Calculated properties

HSE gives a Sb(N) center in α-GaN (lowest-energy configuration for each charge state) (remark: the spin is unsure; not checked against measurements) a transition level above the valence band top at a hydrostatic volume change of -1.5% (+2/+1) of 0.574 eV, a transition level above the valence band top at a hydrostatic volume change of +1.5% (+2/+1) of 0.568 eV, a transition level above the valence band top at -2% biaxial strain in the (001) plane (+2/+1) of 0.610 eV, a transition level above the valence band top at -1% strain under uniaxial stress along [100] in the most favourable orientation (+2/+1) of 0.489 eV and a transition level above the valence band top at +1% strain under uniaxial stress along [100] in the most favourable orientation (+2/+1) of 0.493 eV.
r2SCAN with HSE06 band edges predicts that Pb on Ga's site in β-Ga2O3 (C2/m) (on the 4i site with 6 O neighbours at a mean 2.00 Å) (remark: this method missed its lab check) has a highest stable charge of 1 e and a lowest stable charge of -1 e.
harmonic transition-state theory on RPBE//rev-vdW-DF2 gives the reaction MoF5* + BH2* → MoF4* + BH2F* on Mo(110) (remark: the saddle is only one stage's, and another may be higher; DFT didn't follow the whole path) a log10 of the forward rate constant in s⁻¹ (200 °C, per site at unit coverages) of 3.6, a log10 of the forward rate constant in s⁻¹ (300 °C, per site at unit coverages) of 5.2, a log10 of the forward rate constant in s⁻¹ (400 °C, per site at unit coverages) of 6.3 and a log10 of the backward rate constant in s⁻¹ (300 °C, per site at unit coverages) of 3.6.
scalar-relativistic LDA predicts that a free pair of neutral selenium and ruthenium atoms (lowest potential curve found, separated-atom asymptote set to zero) (remark: not checked against measurements) has an interaction energy (0.7 Å apart) of 692.1 eV, an interaction energy (0.8 Å apart) of 425.4 eV, an interaction energy (0.9 Å apart) of 266.7 eV, an interaction energy (1 Å apart) of 166.7 eV, an interaction energy (1.1 Å apart) of 102.6 eV and an interaction energy (1.2 Å apart) of 62.01 eV.
scalar-relativistic r2SCAN gives a free pair of neutral copper and iridium atoms (vs. Ecm, classical scattering on the repulsive part of V(r), lowest state found) (remark: not checked against measurements) a momentum-transfer cross section (at 100 eV) of 4.26 Å², a momentum-transfer cross section (at 300 eV) of 2.78 Å², a momentum-transfer cross section (at 1000 eV) of 1.61 Å² and a momentum-transfer cross section (at 3000 eV) of 0.915 Å².
scalar-relativistic CCSD(T) predicts that a free pair of neutral magnesium and manganese atoms (unrestricted formalism, lowest electronic state obtained) (remark: unlike r2SCAN's) has a net number of unpaired spins (1.1 Å apart) of 3.
r2SCAN on HSE06 geometries predicts that a P(Si) center in hafnon (HfSiO₄) (charge 0, spin 1/2, about C2 symmetry, nucleus: O with 1 Si at 1.63 Å and 2 Hf at 2.12 to 2.26 Å, 3.31 Å from the atom with the most spin, mean of 2 alike) (remark: this charge is never the stable one; in a test radical the isotropic part was over 25% off the all-electron value) has an isotropic ¹⁷O hyperfine coupling a of -7.33 MHz and an axial ¹⁷O hyperfine coupling b (A∥ = a + 2b) of -1.07 MHz.
r2SCAN+rVV10 predicts that polar o-ZrO₂ with 6.25% of the cations replaced by Ti ((111) thin film under -2% biaxial strain, one quasirandom Zr₃₀Ti₂O₆₄ supercell) (remark: not checked against measurements) has a mean static permittivity (at fixed strain) of 25.4, a static permittivity normal to the film (at fixed strain) of 26.9, a mean optical permittivity of 5.19, a static permittivity along the long axis a (at fixed strain) of 21.7, a static permittivity along b (at fixed strain) of 26.7 and a static permittivity along the polar axis c (at fixed strain) of 27.7.
optB88-vdW//rev-vdW-DF2 gives the reaction Si2Cl6* → SiCl2SiCl3* + Cl* on Ni-terminated δ-Ni2Si(100) (axes b < a < c) (remark: the same calculation in rev-vdW-DF2 missed its lab check; the saddle is mainly another motion than the bond's breaking) an activation barrier from the adsorbed reactant of 0.31 eV and an energy of the transition state relative to the gas-phase reactant of -0.88 eV.
harmonic transition-state theory on RPBE//rev-vdW-DF2 gives the reaction SiH2Cl2* → SiH2Cl* + Cl* on Si-terminated C54-TiSi2(111) precovered with 10.3 Cl per nm² (supercell area of 1.36 nm²) (remark: the surface itself rearranges; the layer rearranges into a lower form than its reference; an adsorbed state may be short-lived; the layer has a lower arrangement that the search missed; counts from the reactant's rearranged layer; may include a further rebuilding of the surface; only an estimate, as no saddle converged) a log10 of the backward rate constant in s⁻¹ (300 °C, per site at unit coverages) of -12.0.
PBE0-D3(BJ)//ωB97X-D3(BJ) predicts that cleavage of the HfF₂(OH)–F bond in gas-phase HfF₃(OH) (remark: not checked against measurements) has a bond dissociation energy at 0 K of 6.77 eV.
r2SCAN+rVV10 gives a vacuum-separated HfO₂ (101) slab containing 4 cation planes and constructed from the non-centrosymmetric orthorhombic structure (space group Pca2_1) (uncapped clean surfaces, c-axis polar) (remark: not checked against measurements; the k-mesh can miss a band edge) an electron affinity (from the bulk band edge, polarization's positive face) of 1.02 eV and an electron affinity (from the bulk band edge, polarization's negative face) of 2.15 eV.
HSE06 on r2SCAN geometries gives an O atom (bonded to 1 Ga and 3 Zn; 1.97 Å from the defect) at interstitial H (charge +1; as a hydroxyl; nearest metals Zn at 2.3 Å, In at 2.5 Å, In at 2.6 Å, Ga at 2.8 Å and Zn at 3.0 Å) in InGaZnO₄ with an amorphous structure (remark: such values missed their lab check; a learned potential made the glass; the sign means little, as η is near 1) a quadrupole coupling C_Q of ¹⁷O of -3.79 MHz.
rev-vdW-DF2 gives Co(0001) with adsorbed HI and no other surface species or termination layer (coverage 1.19 per nm², reacted: split into I (on Co) and H (on Co), 1 I-H bond opened) (remark: the same calculation in r2SCAN+rVV10 missed its lab check; other products may be lower) a reactive adsorption energy from the gas (negative if exothermic) of -2.63 eV.
B3LYP-D4/C-PCM predicts that the second transition state in the aqueous cleavage of the Hf-O bond of Hf(OH)3-OAl(OH)2(H2O) (a cluster model of doped or mixed HfO2) by HF (3 further explicit waters, etchant at 1 mol/L, a path on which the metal first binds the new group; at this point: Hf-O breaks) has a Hf-O distance (bond to the leaving group) of 2.963 Å and a magnitude of the imaginary frequency of 97 cm-1.
TASK gives an O vacancy with added NH near the interface of amorphous HfO₂ on amorphous In₂O₃ (a-In₂O₃ side of interface 1, d = 6.5 Å) (remark: one site in one model; shallow levels aren't counted; the passivant doesn't stay bonded at the defect) a stable charge with the Fermi level at the VBM of amorphous In2O3 of 2 e and a stable charge with the Fermi level at the CBM of amorphous In2O3 of 0.00 e.
optB88-vdW//r2SCAN+rVV10 gives (3-aminopropyl)triethoxysilane adsorbed on methyl-terminated amorphous SiO₂ with residual OH (2.8 Si-CH₃ and 1.4 OH per nm²), a model of SiOCH (surface cell area 1.45 nm²) (remark: not checked against measurements; one patch of a glass that a learned potential made; the slab may have a lower form) a molecular adsorption energy (negative if bound) of -1.66 eV.
r2SCAN + SOC + Boltzmann transport with a constant relaxation time gives Ca₅Ge₃ (calcium germanide) (I4/mcm) (structure optimized with r2SCAN) (remark: the same calculation in r2SCAN missed its lab check on Hall coefficients for a constant mean free path; the structure isn't fully relaxed; its Fermi surface is small, so slight doping could change this greatly; a component's sign depends on the scattering that is assumed) an ordinary weak-field Hall coefficient at 295 K (negative if electron-like) (field along a) of -189 ×10⁻¹⁰ m³/C, an ordinary weak-field Hall coefficient at 295 K (negative if electron-like) (field along c) of -274 ×10⁻¹⁰ m³/C and an ordinary weak-field Hall coefficient at 295 K (negative if electron-like) (averaged over directions) of -217 ×10⁻¹⁰ m³/C.
r2SCAN+rVV10 predicts that a shorted capacitor of polar (Pca21) Hf0.5Zr0.5O2 (001) between Ti-ended TiN(111) electrodes (8 cation planes thick, ordered alloy, rock-salt TiN strained to fit the film, abrupt single-domain model, polarization counted from cubic fluorite, with 1/6 O removed for each outermost cation at its top interface, polarized away from the top interface, planes counted from the interface that the polarization points away from) (remark: not checked against measurements; the film became distorted at an interface) has a density of states at the Fermi level in cation plane 7 of 0.066 per eV per cation and a density of states at the Fermi level in cation plane 8 of 0.34 per eV per cation.
ωB97M-V//ωB97X-D3(BJ) predicts that gaseous ZrBr2⁺ (cation of: zirconium dibromide) has a ground-state spin multiplicity of 2.
LAK on r2SCAN geometries predicts that an O atom (bonded to 2 In and 1 Zn; 2.66 Å from the defect) at interstitial H (charge -1; as H on metal; nearest metals Zn at 1.7 Å, In at 1.9 Å, Zn at 2.3 Å, Zn at 2.9 Å and Ga at 3.1 Å) in amorphous In-Ga-Zn oxide (In:Ga:Zn = 1:1:2) (remark: such values missed their lab check; a learned potential made the glass; usually not the lowest form at this charge; includes a lasting rearrangement of the glass) has a quadrupole coupling C_Q of ¹⁷O of 4.13 MHz.
r2SCAN+rVV10 predicts that a freestanding GaTe monolayer with one Te atom replaced by CH (remark: such values missed their lab check) has a transition level above valence band (+1/0) of -0.23 eV, a transition level below conduction band (+1/0) of 2.08 eV, a transition level relative to the vacuum level (+1/0) of -5.77 eV, a transition level above valence band (0/-1) of 0.43 eV, a transition level below conduction band (0/-1) of 1.42 eV and a transition level relative to the vacuum level (0/-1) of -5.11 eV.
PBE0-D3(BJ)//ωB97X-D3(BJ) predicts that the gas-phase oxidative addition MoCp2 + NH3 → MoH(NH2)Cp2 (remark: the same calculation in ωB97M-V missed its lab check on activation energies) has an activation enthalpy at 298 K (from separated reactants, triplet path) of 147.5 kJ/mol.
r²SCAN predicts that an O atom (bonded to 4 Zn; 3.13 Å from the defect) at an O vacancy holding one H (charge +1; as H on metal; the missing O was bonded to 2 Ga and 1 Zn; nearest metals Ga at 1.8 Å, Zn at 1.9 Å, Zn at 2.5 Å, Ga at 3.2 Å and Zn at 3.6 Å) in amorphous oxide of Ga and Zn in the atomic ratio 1:2 (remark: not checked against measurements; a learned potential made the glass; includes a lasting rearrangement of the glass; without the cell's charged background, about 0.2 eV higher per unit of positive charge; with the core hole its sign may differ) has an initial-state O 1s binding-energy shift (relative to its element's mean in the defect-free film) of 0.28 eV and an initial-state O 1s binding-energy shift (relative to the same atom without the defect) of 0.19 eV.
unimolecular rate theory on r2SCAN-D4//PBE0-D3(BJ) predicts that gaseous WOCl (at 10 Pa with 100 Pa N₂ as the bath gas) (remark: the same calculation in ωB97M-V missed its lab check on main-group rates; spin-orbit coupling is treated only roughly; a ground state's spin is unsure) has a log10 of an upper bound on the total one-step unimolecular decomposition rate in s⁻¹ (100 °C) of -57.8, a log10 of an upper bound on the total one-step unimolecular decomposition rate in s⁻¹ (200 °C) of -43.5, a log10 of an upper bound on the total one-step unimolecular decomposition rate in s⁻¹ (300 °C) of -34.3 and a log10 of an upper bound on the total one-step unimolecular decomposition rate in s⁻¹ (400 °C) of -27.8.
HSE06 ΔSCF on r2SCAN+rVV10 geometries gives a C atom (in C3H7O2; bonded to 3 H and C) of reacted EtCOOH (turned into C3H7O2 (with H from the slab, on Si)) on Si₀.₅Ge₀.₅(100)-(2×1) with the dangling bond of every dimer atom saturated by one H (areal coverage of 0.82 per square nanometer) (remark: one random arrangement of the alloy; other products may be lower) a core-level C 1s binding energy (from the vacuum level of the adsorbate-free surface, calibrated to one measured line) of 289.79 eV.
transition-state theory on r2SCAN+rVV10 predicts that the reaction SiMe3* → SiMe2* + Me* (further dissociation; following SiMe3(NMe2) → SiMe3* + NMe2*; the grafted Si is bonded to one Pt of the surface) on bare Pt(111) (1.07 nm² cell) (remark: not checked against measurements; its electronic state is in doubt) has a log10 of the rate constant of crossing the barrier in s⁻¹ (from the start of the path, 100 °C) of 5.7, a log10 of the rate constant of crossing the barrier in s⁻¹ (from the start of the path, 200 °C) of 7.1, a log10 of the rate constant of crossing the barrier in s⁻¹ (from the start of the path, 300 °C) of 8.1 and a log10 of the rate constant of crossing the barrier in s⁻¹ (from the start of the path, 400 °C) of 8.7.
rev-vdW-DF2 gives an antiparallel bilayer of boron phosphide on MoS2 sliding from AbA Ba to AbA Cb stacking (stacking listed bottom to top, anions in uppercase, layers strained to a common in-plane lattice constant) (remark: not checked against measurements) a lattice constant of 3.188 Å, a change in the electrostatic potential step (vacuum above minus below) of 135.6 mV and a switchable 2D polarization (half the magnitude of the change in the vertical dipole per area) of 0.600 pC/m.
LAK + Boltzmann transport with a constant mean free path predicts that Ag₂ScAl intermetallic (Fm3̄m) (structure optimized with r2SCAN) (remark: not checked against measurements) has a transverse orbital magnetoresistance Δρ/ρ (averaged over three axes, with field times mean free path at 100 T nm) of 0.92 %, a transverse orbital magnetoresistance Δρ/ρ (averaged over three axes, with field times mean free path at 1000 T nm) of 46 %, a longitudinal orbital magnetoresistance Δρ/ρ (averaged over three axes, with field times mean free path at 100 T nm) of 0.40 % and a longitudinal orbital magnetoresistance Δρ/ρ (averaged over three axes, with field times mean free path at 1000 T nm) of 6.4 %.
HSE predicts that Pd migration by the interstitial mechanism in 3C-SiC (F-43m) (path: the lowest for long-range travel, charge 0) (remark: a rival form or path lies close; not checked against measurements) has a lowest principal value of the saddle's elastic dipole less the ground state's orientation average (positive if it expands the crystal) of -8.6 eV, a middle principal value of the saddle's elastic dipole less the ground state's orientation average (positive if it expands the crystal) of -1.5 eV and a highest principal value of the saddle's elastic dipole less the ground state's orientation average (positive if it expands the crystal) of 22.8 eV.
RPBE//rev-vdW-DF2 gives the reaction Al(Me-amd)* → Al* + Me-amd* on Ru(10-15) (Me-amd: N,N'-dimethylacetamidinate) an activation barrier from the adsorbed reactant of 0.23 eV.
DFT-LDA predicts that Yb-substituted wurtzite GaN (4.17% cation-site substitution) (fully relaxed, one Ga₄₆Yb₂N₄₈ SQS, uniform switching through the layered hexagonal (P6_3/mmc) structure) (remark: the same calculation in r2SCAN+rVV10 missed its lab check; real films switch at far lower fields) has an intrinsic coercive field from the path's steepest slope (forward) of 39.1 MV/cm and an intrinsic coercive field from the path's steepest slope (backward) of 39.1 MV/cm.